Calculated properties

formula & case & theory & remark & result \\
\hline
amorphous indium-gallium oxide (1:5 In:Ga) & O atom (bonded to 1 In and 2 Ga; 3.72 Å from the defect) at an O vacancy holding two H (charge +2; as one H on metal and a hydroxyl; the missing O was bonded to 1 In and 2 Ga; nearest metals Ga at 1.8 Å, Ga at 1.9 Å, In at 2.5 Å, Ga at 3.2 Å and Ga at 3.6 Å) & r2SCAN & such values missed their lab check; a learned potential made the glass & oxygen-17 quadrupolar coupling C_Q 5.40 MHz; EFG asymmetry parameter η 0.32 \\
amorphous indium-gallium oxide (2:1 In:Ga) & O atom (bonded to 4 In at 2.14 to 2.31 Å), defect-free, quenched sample 4 & r2SCAN & such values missed their lab check; a learned potential made the glass & oxygen-17 quadrupolar coupling C_Q 4.16 MHz; EFG asymmetry parameter η 0.53 \\
amorphous indium-zinc oxide (1:2 In:Zn) & O atom (bonded to 2 In and 2 Zn; 3.81 Å from the defect) at an O vacancy with one H 2.9 Å away (charge -1; as H on metal; the missing O was bonded to 1 In and 3 Zn; the metals nearest to the vacant site are Zn at 1.5 Å, Zn at 1.6 Å, Zn at 1.9 Å, In at 2.7 Å and In at 2.9 Å) & LAK on r2SCAN geometries & such values missed their lab check; a learned potential made the glass; metals trap two of the electrons, and in HSE06 such forms are almost never as stable as charge +1 & oxygen-17 quadrupolar coupling C_Q -2.41 MHz \\
amorphous gallium-zinc oxide (5:1 Ga:Zn) & O atom (bonded to 2 Ga and 1 Zn; 2.22 Å from the defect) at an O vacancy holding two H (charge 0; as two H on metals; the missing O was bonded to 3 Ga; nearest metals Ga at 1.7 Å, Ga at 1.9 Å, Ga at 2.1 Å, Zn at 2.9 Å and Ga at 3.0 Å) & LAK on r2SCAN geometries & such values missed their lab check; a learned potential made the glass & oxygen-17 quadrupolar coupling C_Q 4.20 MHz \\
amorphous gallium-zinc oxide (1:1 Ga:Zn) & O atom (bonded to 1 Ga and 2 Zn; to 2 Ga and 2 Zn without the defect; 3.19 Å from the defect) at an O vacancy (charge 0; the missing O was bonded to 1 Ga and 2 Zn; nearest metals Ga at 1.5 Å, Zn at 1.6 Å, Zn at 1.8 Å, Zn at 2.9 Å and Zn at 3.8 Å) & r2SCAN & such values missed their lab check; a learned potential made the glass & oxygen-17 quadrupolar coupling C_Q 2.94 MHz; EFG asymmetry parameter η 0.64 \\